Computed values

[G₀W₀@r2SCAN (with r2SCAN's spin-orbit coupling added)] CsTlBi2S4 (P2/m): calculated lowest direct G₀W₀ quasiparticle gap including SOC = 1.23 eV, calculated Eg,dir − Eg (G0W0+SOC) = 0.00 eV
[G₀W₀@r2SCAN (with r2SCAN's spin-orbit coupling added)] BaZnO2 (Cmcm): calculated lowest direct G₀W₀ quasiparticle gap including SOC = 3.29 eV, calculated Eg,dir − Eg (G0W0+SOC) = 0.15 eV
[G₀W₀@r2SCAN (with r2SCAN's spin-orbit coupling added)] KBa2In3Br8 (P1): calculated lowest direct G₀W₀ quasiparticle gap including SOC = 4.71 eV, calculated Eg,dir − Eg (G0W0+SOC) = 0.13 eV
[G₀W₀@r2SCAN (with r2SCAN's spin-orbit coupling added)] HfSiTe4 (Cmc21): calculated lowest direct G₀W₀ quasiparticle gap including SOC = 0.91 eV, calculated Eg,dir − Eg (G0W0+SOC) = 0.06 eV
[G₀W₀@r2SCAN (with r2SCAN's spin-orbit coupling added)] CaSbS2I (C2/m): calculated lowest direct G₀W₀ quasiparticle gap including SOC = 2.23 eV, calculated Eg,dir − Eg (G0W0+SOC) = 0.03 eV
[G₀W₀@r2SCAN (with r2SCAN's spin-orbit coupling added)] Sn6SiO8 (F-43m): calculated lowest direct G₀W₀ quasiparticle gap including SOC = 3.18 eV, calculated Eg,dir − Eg (G0W0+SOC) = 0.30 eV
[G₀W₀@r2SCAN (with r2SCAN's spin-orbit coupling added)] BiSeBr (Pmn21): calculated lowest direct G₀W₀ quasiparticle gap including SOC = 1.77 eV, calculated Eg,dir − Eg (G0W0+SOC) = 0.16 eV
[G₀W₀@r2SCAN (with r2SCAN's spin-orbit coupling added)] LiBTe2 (I-42d): calculated lowest direct G₀W₀ quasiparticle gap including SOC = 2.15 eV, calculated Eg,dir − Eg (G0W0+SOC) = 0.00 eV